DFT results

Crystal	Space group	Case	Functional	Remark	Lowest zone-center optical phonon frequency (negative if imaginary) [1/cm]
InSbSe3	-	2D form, at the lattice parameters of BiSbSe3	DFT-PBEsol	-	32.74
Na2PtO2	Immm	-2.4% biaxial strain in the (001) plane	DFT (LDA)	-	139.3
ZrAlB4	Pmmm	(001) in-plane biaxial strain of -1%	PET-MAD-S 1.6 (machine-learned potential)	-	154.9
LaIn2Sn	P4/mmm	-	DFT-PBE	-	39.80
HfSn3O8	Pmmm	(010) in-plane biaxial strain of +3%	DFT-PBEsol	-	63.06
awaruite (FeNi3)	-	-	DFT-PBE	-	196.9
O3-NaCrO2	R-3m	-	DFT-PBEsol	not the ground state	186.5
NaAgO	F-43m	+2% biaxial strain in the (001) plane	DFT-PBEsol	-	87.50